We ran DD-PBE0 on HSE06 geometries on interstitial Ag in monoclinic HfO2 in P21/c (charge 0, spin 1/2, about C1 symmetry, nucleus: O with 3 Hf at 2.15 to 2.16 Å and 1 Ag at 2.18 Å, 2.18 Å from the atom with the most spin) (remark: this charge is never the stable one; the sign means little, as η is near 1) and found that its ¹⁷O quadrupolar coupling constant C$_Q$ is 1.56 MHz.
We ran HSE06 ΔSCF on r2SCAN geometries on the V$_{N}$–Mg$_{B}$ pair in cubic BN (charge +2, atom: N with 3 B at 1.50 to 1.52 Å and 1 Mg at 1.90 Å, 1.9 Å from the defect) (remark: such values missed their lab check) and found that its binding-energy shift of the N 1s photoemission peak from its position in the defect-free material is -0.49 eV.
We ran harmonic transition-state theory on optB88-vdW//rev-vdW-DF2 on the elementary step Al(C$_2$H$_5$)(CH$_3$O)* → Al(CH$_3$O)* + C$_2$H$_5$* on the Al-terminated D0₂₃-ZrAl$_3$(110) slab (remark: the same calculation in rev-vdW-DF2 missed its lab check on barriers) and found that its log10(k$_1$/s⁻¹), forward step, T = 200 °C is 2.8, its log10(k$_1$/s⁻¹), forward step, T = 300 °C is 4.4, its log10(k$_1$/s⁻¹), forward step, T = 400 °C is 5.6 and its base-10 logarithm of the per-site reverse rate constant in s⁻¹ at 300 °C and unit coverages is 10.8.
We ran DD-PBE0 on HSE06 geometries on the V$_{O}$–Ag$_{Zn}$ pair in wurtzite ZnO (net charge +2, electron spin 1/2, roughly Cs local symmetry) and found that its combined contribution of all silver atoms to the net spin magnetisation is 0.40 electrons, its combined contribution of all oxygen atoms to the net spin magnetisation is 0.58 electrons and its combined contribution of all zinc atoms to the net spin magnetisation is 0.02 electrons.
When the gas-phase ligand exchange SiH$_2$Br$_2$ + SiH$_4$ → 2 SiH$_3$Br is calculated with ωB97M-V//ωB97X-D3(BJ) (remark: not checked against measurements), the heat of reaction ΔH at 298 K is 3.5 kJ mol⁻¹, the reaction Gibbs free energy (T = 100 °C, p = 1 bar) is -0.5 kJ mol⁻¹, the reaction Gibbs free energy (T = 200 °C, p = 1 bar) is -1.7 kJ mol⁻¹, the reaction Gibbs free energy (T = 300 °C, p = 1 bar) is -2.9 kJ mol⁻¹ and the reaction Gibbs free energy (T = 400 °C, p = 1 bar) is -4.1 kJ mol⁻¹.
When an In atom (in C2H6InO; bonded to O and C, and to 2 O of the surface) of the adsorbed product of the step O-InMe2* + H2O2 → O-InMe(OMe)* + H2O (earlier: InMe3 binds at O-H and loses Me as CH4) on hydroxyl-terminated bixbyite In$_2$O$_3$(111) with 3.4 bridging OH groups per square nanometer (adsorbed at a surface density of 0.56 × 10¹⁴ per cm²) is calculated with HSE06 ΔSCF on r2SCAN+rVV10 geometries (remark: its lab check passed, but had no case like this; its calibration, in a metal, may not carry over; the product may have lower forms), the In 3d5/2 binding energy (referenced to the vacuum level of the adsorbate-free surface, calibrated to one measured line) is 449.25 eV.
We ran RPBE//r2SCAN+rVV10 on the etch step (*Si)CH3 + *Si-H → *Si-*Si + CH4(g) (CH4 leaving, with a neighbour's H; once the site has reacted with 2 H2) on 4H-SiC(000$\bar{1}$) with a monolayer of H (one on each outermost C atom) (supercell cross-section 0.98 nm²) (remark: r2SCAN+rVV10 missed its lab check on barriers; may include the relief of strain in an etched pit; on the hexagonally stacked one of this polytype's two terraces; other bonds change too) and found that its reverse barrier from the adsorbed products is 2.67 eV.
When the Zr$_{Si}$–P$_{Si}$ pair in α-quartz SiO$_2$ in P3$_2$21 (charge 0, spin 1/2, about C1 symmetry, nucleus: Si with 4 O at 1.60 to 1.63 Å, 3.0 Å from the atom with the most spin) is calculated with HSE06 (remark: this charge is never the stable one; the isotropic part lacks core polarization), the ²⁹Si principal hyperfine coupling constant (smallest in magnitude) is -6.52 MHz, the ²⁹Si principal hyperfine coupling constant (intermediate in magnitude) is -6.98 MHz and the largest-magnitude principal value of the ²⁹Si hyperfine tensor is -8.67 MHz.
When one impact of a neutral 15 eV Ar atom on silicon (100) (clean p(2×2) buckled-dimer starting surface, added fluorine coverage 13.5 nm⁻²) (incidence angle 0° from the normal, aiming point displaced 0.1 Å from the centre of the widest gap between the outermost atoms, closest approach of the incident line 1.44 Å to F 0.5 Å down and 0.89 Å to Si 3.5 Å down from the top, substrate temperature 0 K, depths taken below the uppermost host atom, with negative values above it) is calculated with r2SCAN molecular dynamics (remark: one trajectory, not a mean), the depth of the projectile at t = 51.2 fs is 0.79 Å, the depth of the projectile at t = 62.1 fs is 1.36 Å, the depth of the projectile at t = 67.8 fs is 1.57 Å, the depth of the projectile at t = 94.8 fs is 1.77 Å, the depth of the projectile at t = 184.8 fs is -0.01 Å and the depth of the projectile at t = 247.8 fs is -1.90 Å.
When B on Ga's site next to Li on Ga's site in wurtzite GaN in P63mc (charge -1, C1 symmetry, local vibrational mode: the 9th highest of 9, in a phonon gap) is calculated with r2SCAN (remark: its lab check passed, but had no case like this), the isotopic shift Δν in the harmonic approximation (¹⁰B relative to ¹¹B at the B atom of the defect) is 1.7 cm^-1, the harmonic isotope shift for ⁷Li → ⁶Li substitution at the defect Li site is 6.6 cm^-1 and the harmonic ¹⁴N → ¹⁵N isotope shift for an N atom 1.60 Å from the defect B atom is -4.9 cm^-1.
We ran RPBE + defect scattering theory on the V$_{Ni}$–C$_{i}$ pair in Ni$_3$Si in Pm$\bar{3}$m (remark: not checked against measurements; may not be converged with the cell's size) and found that its residual resistivity per atomic percent in the dilute limit is 57.9 μΩ cm per at.%.
We ran r2SCAN on the V$_{O}$–S$_{O}$ pair in β-Ga$_2$O$_3$ in C2/m (O sites: CN = 3 to Ga, d$_{avg}$ = 1.91 Å, and CN = 3 to Ga, d$_{avg}$ = 1.91 Å, M = 0 μB (q = +2), 1 μB (q = +1), metastable at q = +2) (remark: one charge is never the lowest (negative U); one vibration describes it poorly; such values missed their lab check) and found that its Huang-Rhys parameter for charge state +2, from the relaxed geometry of charge state +1 is 80, its energy of the effective phonon mode at charge +2, 1D configuration coordinate for the +2/+1 transition is 14 meV and its energy of the effective phonon mode at charge +1, 1D configuration coordinate for the +2/+1 transition is 20 meV.
When the third transition state in the aqueous cleavage of the Hf-O bond of Hf(OSiH3)2(OH)-OSiH3 (a cluster model of a silicate of Hf) by H3PO4 (3 further explicit waters, etchant at 1 mol/L, a path on which the metal first binds the new group; at this point: Hf-O breaks) is calculated with B3LYP-D4/C-PCM, the Hf-O bond distance (bond to the leaving group) is 2.856 Å and the absolute value of the imaginary frequency is 85 cm^-1.
We ran transition-state theory on RPBE with r2SCAN+rVV10's prefactor on a single C adatom on clean NiSi(010) (Pnma setting with b as the shortest axis) (remark: the same calculation in r2SCAN+rVV10 missed its lab check on barriers; the thin slab distorts; the surface is metastable, as it has a lower form; the prefactor is assumed, and may be tenfold off) and found that its surface-diffusion hop rate per path, second-lowest-barrier direction, 25 °C is 4.9e-12 s⁻¹, its surface-diffusion hop rate per path, second-lowest-barrier direction, 100 °C is 4.1e-07 s⁻¹, its surface-diffusion hop rate per path, second-lowest-barrier direction, 250 °C is 0.18 s⁻¹ and its surface-diffusion hop rate per path, second-lowest-barrier direction, 400 °C is 240 s⁻¹.
We ran r2SCAN with HSE06 band edges on Se on O's site in tetragonal BaTiO3 in P4mm (on the 1b site with 2 Ti neighbours at a mean 2.05 Å, in the growth that favours it most, with chemical potentials relative to the elements of -0.09 eV for Se and -2.22 eV for O) (remark: the perfect host is probably unstable at 0 K; not checked against measurements) and found that its formation energy (charge +4, Fermi level at VBM) is -1.41 eV, its formation energy (charge +3, Fermi level at VBM) is -0.01 eV, its formation energy (charge +2, Fermi level at VBM) is 0.90 eV, its formation energy (charge +1, Fermi level at VBM) is 2.41 eV, its formation energy (charge 0, Fermi level at VBM) is 3.65 eV and its formation energy with the Fermi level at midgap is 3.65 eV.
When interstitial H in amorphous In-Ga-Zn-O with an In:Ga:Zn atomic ratio of 4:2:3 (Δμ = 0 relative to ½H$_2$, E$_F$ = CBM, sample 1 with 168 atoms) is calculated with r2SCAN (remark: a learned potential made the glass; the activation energy is too high, to judge by measurements), the sum of the lowest formation energy and the long-range migration barrier, charge +1 is 0.07 eV.
When the aqueous-phase H$_2$SO$_5$ oxidation of the SiF$_3$-SiH$_3$ cluster model of Si at its Si-Si bond (multi-step oxidation pathway, 3 extra explicit waters, 1 mol L⁻¹ pre-associated etchant) is calculated with B3LYP-D4/C-PCM (remark: this method missed its lab check), the rise in G at 25 °C evaluated between the same two points as the ωB97M-V barrier is 58.6 kJ mol⁻¹.
When tetragonal SrTiO$_3$(001) with SrO termination, initially bare, after exchange of 7.4 O/nm², each for 2 F (1.21 nm^2 surface supercell) is calculated with rev-vdW-DF2//r2SCAN+rVV10 (remark: a rebuilt layer, which a real surface needn't reach), the vacuum level shift relative to the unmodified surface, referenced to the electrostatic potential deep in the slab is 2.72 eV.
We ran r2SCAN with HSE06 band edges on the point defect Re$_{Y}$ in YAG (Y$_3$Al$_5$O$_{12}$) in Ia$\bar{3}$d (atoms exchanged with reservoirs of the pure elements) (remark: not checked against measurements) and found that its formation energy with the Fermi level at midgap is 9.05 eV and its most stable charge state with the Fermi level at midgap is 1 e.
We ran PBEsol on HSE06 geometries on the N$_{O}$–N$_{O}$ pair in monoclinic ZrO$_2$ in P2$_1$/c (charge +3, spin 1/2, on the O site with 3 Zr at a mean 2.09 Å and the O site with 3 Zr at a mean 2.09 Å, about C1 symmetry, nucleus: O with 4 Zr at 2.10 to 2.39 Å, 2.72 Å from the atom with the most spin) and found that its isotropic ¹⁷O HFCC is -3.43 MHz, its anisotropic ¹⁷O hyperfine coupling constant b (A∥ = a + 2b) is -1.60 MHz, its ¹⁷O quadrupolar coupling constant C$_Q$ is 0.62 MHz and its net spin within the atom's Voronoi cell is 0.011 electrons.
We ran PBEsol on HSE06 geometries on Ti on Al's site in wurtzite AlN in P63mc (charge 0, spin 1/2, about Cs symmetry, nucleus: Al with 4 N at 1.87 to 1.90 Å, 3.13 Å from the atom with the most spin, mean of 2 alike) and found that its net spin within the atom's Voronoi cell is 0.004 electrons.
When Ni(tmeda)Cl2 adsorbed on Al-terminated NiAl(100) (tmeda: tetramethylethylenediamine) is calculated with optB88-vdW//rev-vdW-DF2 (remark: the same calculation in rev-vdW-DF2 missed its lab check; some starts fell apart, so it may be short-lived), the adsorption energy E$_{ads}$ (negative = bound) is -5.31 eV and the ΔE$_f$ (vs. Ni(s), CH$_4$(g), NH$_3$(g), HCl(g), H$_2$(g)) is -0.44 eV.
When the first transition state in the aqueous cleavage of the Si-O bond of Si(OH)2F-OSiH3 (a cluster model of SiO2) by H3PO4 (6 further explicit waters, etchant at 1 mol/L, associative path; at this point: Si-O forms) is calculated with B3LYP-D4/C-PCM, the Si-O bond distance (bond to the leaving group) is 1.625 Å, the absolute value of the imaginary frequency is 145 cm^-1, the interatomic distance r(Si-O) for the developing bond is 2.299 Å and the attack angle relative to the bond to the leaving group is 81 deg.
We ran HSE06 ΔSCF on r2SCAN+rVV10 geometries on an F atom (in F5W; bonded to W; F-W 1.89 Å) of the adsorbed product of the step WF6 → WF5* + F* on bare InAs(110) (coverage 0.64 per nm²) (remark: not checked against measurements; the product may have lower forms; less sure, as electrons probably drifted into a level that the hole pulls down) and found that its E$_B$(F 1s) − E$_B$(F 1s, F bonded to W in WF$_6$ gas) is -4.37 eV.
We ran harmonic transition-state theory on RPBE//rev-vdW-DF2 on the reaction Ru(CH2CHCHCH2)(PhEt)* → Ru(cyclo[C(CHCH3)CHCHCHCHCH])(CH2CHCHCH2)* + H* on Ru(0001) precovered with 7.5 CO per nm² (1.59 nm² cell, PhEt: ethylbenzene) (remark: an adsorbate's ring lies on the surface, and has nearly left its metal; an adsorbed state may be short-lived; may be too fast, as any rise to the separated fragments isn't counted; the reactant is unbound in this method, so this means little) and found that its log10(k$_1$/s⁻¹), forward step, T = 200 °C is 6.2, its log10(k$_1$/s⁻¹), forward step, T = 300 °C is 7.5 and its log10(k$_1$/s⁻¹), forward step, T = 400 °C is 8.4.
When the point defect Ta$_{i}$ in hafnon (HfSiO$_4$) is calculated with G0W0@r2SCAN + r2SCAN relaxation energies (remark: a lower state may be missing; spin-orbit coupling matters here, and is left out; less sure for a partly filled d or f shell; an unsure finite-size correction; the host's gap may be too narrow; not converged with the cell's size; not checked against measurements), the ε(5+/4+) − E$_v$ is 2.54 eV, the ε(4+/3+) − E$_v$ is 3.30 eV, the ε(3+/2+) − E$_v$ is 4.19 eV and the ε(4-/5-) − E$_v$ is 7.08 eV.
We ran HSE06 on a C vacancy (V_C) near the interface of SiO$_2$ with the polar basal faces of 4H-SiC (3.1 Å into the 4H-SiC from interface 2, the C face, (000-1), of 4H-SiC against SiO2, at a site bonded to 4 Si, Fermi level at the VBM of 4H-SiC, against graphite) (remark: one site in one model; involves a charge that breaks a bond of the interface's own; not checked against measurements) and found that its formation energy, charge state -1 is 7.04 eV and its formation energy, charge state -2 is 9.81 eV.
We ran HSE06 on the Ge$_{Y}$–F$_{O}$ pair in bixbyite Y$_2$O$_3$ (charge -1, spin 1/2, on the Y site with 6 O at a mean 2.28 Å, about C1 symmetry, nucleus: Y with 6 O at 2.28 to 2.32 Å, 3.29 Å from the atom with the most spin) and found that its net spin within the atom's Voronoi cell is 0.051 electrons, its s-projected spin magnetization within the atom's PAW sphere is 0.001 electrons, its integrated p spin density inside the atomic PAW sphere is 0.005 electrons, its d contribution to the site's PAW-sphere spin magnetisation is 0.034 electrons and its f component of the site's PAW-sphere spin magnetisation is 0.003 electrons.
When a wurtzite-phase ZnO (0001) layer between two grounded V-terminated VN (111) contacts (film with 8 cation planes, rocksalt VN coherently strained to it, no domain walls) is calculated with r2SCAN+rVV10 (remark: the same calculation in HSE06 missed its lab check; an electrode reconstructed; an interface reacted; carriers spilled into the film in r2SCAN+rVV10, so barriers and fields reflect a pinned band edge, not the interface), the φ$_{Bn}$ at the interface where P points from the electrode into the film is -1.04 eV, the electron barrier Φ$_e$ at the interface with positive bound polarization charge is 0.22 eV, the Schottky barrier for holes Φ$_{Bp}$ (P away from the contact) is 2.23 eV and the hole barrier height for polarization directed toward the interface is 0.96 eV.
When the second transition state in the aqueous cleavage of the Si-O bond of Si(CH3)3-OH (a cluster model of a low-k organosilicate) by water (helped by H3PO4) (3 further explicit waters, etchant at 1 mol/L, associative path; at this point: Si-O breaks and H transfer) is calculated with B3LYP-D4/C-PCM, the Si-O bond distance (bond to the leaving group) is 2.357 Å and the absolute value of the imaginary frequency is 86 cm^-1.
When an In atom (with a share of the trapped electrons; neighbours O at 2.12, 2.20, 2.28 and 2.36 Å; nearest metal In at 3.16 Å; 1.87 Å from the defect) at an O vacancy holding one H (charge -1; as H on metal; the missing O was bonded to 4 In; nearest metals In at 1.9 Å, In at 1.9 Å, In at 2.2 Å, In at 2.7 Å and In at 3.9 Å) in amorphous InGaZnO_x (In/Ga/Zn molar ratio 4/1/1) is calculated with r2SCAN (remark: such values missed their lab check, which had only other elements; a learned potential made the glass; it may ionize in a larger cell; metals trap two of the electrons, and in HSE06 such forms are almost never as stable as charge +1), the quadrupole coupling constant C_Q of ¹¹⁵In is -241 MHz and the EFG asymmetry parameter η is 0.69.
When the Hf$_{Si}$–C$_{Si}$ pair in β-Si$_3$N$_4$ (charge -3, spin 1/2, about C1 symmetry, nucleus: Si with 4 N at 1.77 to 1.91 Å and 1 C at 1.93 Å, 1.93 Å from the atom with the most spin) is calculated with PBEsol on HSE06 geometries (remark: the isotropic part lacks core polarization), the ²⁹Si Fermi contact term is 8.84 MHz and the A$_{dip}$(²⁹Si) (A∥ = A$_{iso}$ + 2A_dip) is 0.95 MHz.